Computed values

formula, space group, theory, remark, formation energy [eV per atom]
Ga6NP4As, "P3m1, no. 156", PET-OMAD-S (machine-learned potential), -, -0.29
AlNi2Nb, "P63/mmc, no. 194", SCAN, doubtful: it includes the strain energy of another functional's geometry, -0.55
BiScS2, "C2/c, no. 15", WC, doubtful: it includes the strain energy of another functional's geometry, -1.29
WTiC, "Pmn21, no. 31", r2SCAN+SOC, -, -0.55
SnSr2Ba3S6, "C2, no. 5", MACE-MPA-0 (machine-learned potential), -, -1.80
PtYP2, "I-4m2, no. 119", PBEsol, -, -1.15
SnCuCa, "P4/nmm, no. 129", r2SCAN-L, -, -0.44
SnAg2BeTe3Se, "P1, no. 1", SCAN+rVV10, doubtful: it includes the strain energy of another functional's geometry, -0.22
HgNa2Cs2Sb2, "R-3m, no. 166", LDA, -, -0.44
Ti2TaHfN4, "I4/mmm, no. 139", LDA, doubtful: it includes the strain energy of another functional's geometry, -1.94
AlPt2Ni2, "C2/m, no. 12", r²SCAN, -, -0.46
Cu2ScYTe4, "P2/m, no. 10", optPBE-vdW, -, -0.85
ZnCaAsF, "P4/nmm, no. 129", PBEsol, -, -1.87
InCdRbF6, "P312, no. 149", SevenNet-l3i5 (machine-learned potential), -, -2.56
W3TiCN3, P4mm, r²SCAN, -, -0.43
InV4SiC2, "P-6m2, no. 187", PBEsol, -, -0.53
Ca2S5O, "C2, no. 5", r²SCAN, -, -1.14
BaRhAl2, R-3m, RPA@r2SCAN, -, -0.55
In4Co, "Pm-3m, no. 221", PBEsol, -, 0.06
NiPtV6, "Pm-3, no. 200", PBEsol, -, -0.31
Hf2CS, R-3m, SevenNet-l3i5 (machine-learned potential), -, -1.33
spinel MgSc2Se4, "Fd-3m, no. 227", r²SCAN, -, -1.84
KIrSe2, P-3m1, HSE06, -, -0.82
Al5In2As5P2, "R3m, no. 160", PET-MAD-S 1.6 (machine-learned potential), -, -0.54